crystal	space group	method	directional harmonic mean hole mass ⟨1/mh*⟩⁻¹ [m_0]
CuCd2GaS4	I-42m	PBE+D3(BJ)+U	0.352